With r2SCAN ΔSCF on r2SCAN+rVV10 geometries, we obtain for a C atom (in C2H5; bonded to 3 H and C) of reacted GaEt3 (split into C4H10ClGa (with Cl from the slab, with no bond to the surface) and C2H5 (on Si)) on Cl-covered Si(100)-p(2×1) with all dimers doubly occupied (one Cl per dimer Si) (adsorption density 0.85 nm⁻²) (remark: not checked against measurements; other products may be lower) a BE(C 1s) − BE(C 1s of C bonded to 3 H and C in gaseous GaEt3) of -0.70 eV, an initial-state part of the C 1s shift (relative to C bonded to 3 H and C in gaseous GaEt3) of 0.96 eV and a final-state (screening) part of the C 1s shift (relative to C bonded to 3 H and C in gaseous GaEt3) of -1.66 eV.

Calculations on a Hf atom (bonded to 3 N and 5 C, and to O of the surface) of intact adsorbed HfCp(NMe2)3 on bare amorphous InGaZnO4 (coverage 0.86 per nm²) with HSE06 ΔSCF on r2SCAN+rVV10 geometries (remark: not checked against measurements; one small patch, and a learned potential made the glass; less sure for a transition metal in a compound) yield a shift in Hf 4f7/2 binding energy from that of Hf bound to 3 N and 5 C in tris(dimethylamido)cyclopentadienylhafnium vapour of 1.45 eV.

With DFT (PBEsol), we obtain for wurtzite Al0.83Sc0.17N with O on 12.5% of the anion sites and compensating vacancies on 4.17% of the cation sites (stress-free, one quasi-random Al38Sc8N42O6 cell) (remark: the same calculation in HSE06 missed its lab check) a calculated electronic band gap (counting any defect levels) of 3.08 eV.

Calculations on the reaction [C2HN3]H* + RuO4 → [C2HN3]ORuO2(OH)* at a full inhibitor layer of 1,2,4-triazole (bound by triazole + OH* → C2H2N3* + H2O; 3.4 per nm²), less one molecule per cell, on amorphous SiO2 with 4.1 OH per nm² (1.45 nm² cell) with rev-vdW-DF2//r2SCAN+rVV10 (remark: not checked against measurements; one patch of a glass that a learned potential made; the slab has a lower form) yield a ΔE_rxn (separated reactants → adsorbed products) of -1.38 eV.

With PBEsol on r2SCAN geometries, we obtain for the O recoil in Al2O3 (corundum-type, single 35.7 eV recoil event in a cell of 190 atoms at 0 K, primary knock-on atom bonded to 4 Al, launched ~3° off [0001] and 49° off the vector to a bonded neighbour, aimed to miss the O atom 4.3 Å ahead by 0.3 Å) (remark: not checked against measurements) a highest potential energy of any trajectory frame, referenced to the ideal crystal of 24.43 eV.

With DFT (PBEsol), we obtain for a supported Pt_4 cluster on Ru(0001) with a quarter-monolayer (2×2) adlayer of hcp-site O (most stable configuration found, no reaction with the surface) (remark: the same calculation in r2SCAN+rVV10 missed its lab check; a larger cell may hold a lower, longer shape; rests on an intact structure that is metastable against reacting with the surface) a binding energy per atom relative to isolated adatoms (positive = bound) of 0.39 eV, an energy required to detach a single atom from the cluster onto the bare surface as an isolated adatom of 0.44 eV, an energy per atom relative to the bulk metal of 0.89 eV and an energy required to break up into separate 2- and 2-atom clusters on the surface of 0.82 eV.

With HSE06 (partly with r2SCAN force constants) + T-matrix and Boltzmann transport, we obtain for selenium substituting for oxygen (SeO) in β-Ga2O3 (3-fold O site (2 Ga_oct neighbors), q = 0, n_def = 1e20 cm⁻³) (remark: the same calculation in r2SCAN missed its lab check; the longest shear waves are probably too slow) an average inverse phonon lifetime due to defects at 1 THz of 0.26 ns⁻¹.

Calculations on a Si atom (in F3Si; bonded to 3 F, and to O of the surface) of reacted SiF4 (split into F3Si (on O) and F (on Mo)) on Mo(110), with half a layer of O in threefold hollows (2×1) (coverage 0.89 per nm²) with r2SCAN on r2SCAN+rVV10 geometries (remark: other products may be lower) yield a Bader effective charge of silicon in the ground state of 3.25 e, a final-state partial charge on Si from Bader analysis, including the charge of the core hole of 3.52 e and a number of electrons gained by the adsorbate on core-hole formation from Bader analysis, which overestimates the charge transfer of 0.46.

Calculations on chromium substituting for aluminum (CrAl) in ordered Ga0.125Al0.875N (No. 8) (atomically ordered alloy, substitution at the 4b Wyckoff site, 4 neighbouring N atoms, average site–N distance 1.89 Å) with DD-RSH-CAM yield a r_min(Cr–N), charge state q = +1 of 1.85 Å, an off-centre displacement of the Cr atom at charge +1 of 0.02 Å, a r_min(Cr–N), charge state q = 0 of 1.94 Å, an off-centre displacement of the Cr atom at charge 0 of 0.06 Å, a r_min(Cr–N), charge state q = -1 of 2.05 Å and an off-centre displacement of the Cr atom at charge -1 of 0.03 Å.

With DFT (PBEsol), we obtain for AuSn2 (Pbca) (r2SCAN structure, axes a < b < c) a ballistic conductance per unit area across the (001) plane of 0.257 ×10¹⁵ S/m², a ballistic conductance per unit area across the (100) plane of 0.341 ×10¹⁵ S/m², a ballistic conductance per unit area across the (010) plane of 0.338 ×10¹⁵ S/m², a ballistic conductance per unit area across the (110) plane of 0.342 ×10¹⁵ S/m², a ballistic conductance per unit area across the (101) plane of 0.328 ×10¹⁵ S/m² and a ballistic conductance per unit area across the (011) plane of 0.318 ×10¹⁵ S/m².

With r2SCAN+rVV10, we obtain for coherently strained V on Fe(100) (2 monolayers) a vacuum level relative to the Fermi level of 3.60 eV, a shortest adlayer–Fe(substrate) interatomic distance, first adlayer of 2.46 Å, an average Bader charge of the first-layer atoms of 0.37 e, a top-layer spin magnetic moment per atom (Hirshfeld, absolute value) of 1.92 Bohr magnetons and a top-layer d-band center, ε_d − E_F of 0.80 eV.

Calculations on A15 OsNb3 (No. 223) (r2SCAN lattice parameters and atomic positions) with HSE06 + Boltzmann transport with a constant mean free path (remark: not checked against measurements) yield a transverse orbital magnetoresistance Δρ/ρ at Bλ = 100 T nm (averaged over three axes) of 1.3 %, a transverse orbital magnetoresistance Δρ/ρ at Bλ = 1000 T nm (averaged over three axes) of 48 %, a longitudinal Lorentz-force magnetoresistance Δρ/ρ_0 (three-axis mean, B × mean free path = 100 T nm) of 0.76 % and a longitudinal Lorentz-force magnetoresistance Δρ/ρ_0 (three-axis mean, B × mean free path = 1000 T nm) of 16 %.